Calculated properties

With r²SCAN+rVV10 on rescaled r²SCAN geometries, we obtain for H trapped at a vacancy of Ni in Ni2Al3 [P-3m1] (H next to 2 Al, including the vacancy's formation, H taken from H2 gas, removed Ni referred to the pure element) (remark: not checked against measurements) a solution energy without ZPE correction of 2.18 eV and a solution energy E_sol with r²SCAN ZPE of 2.19 eV.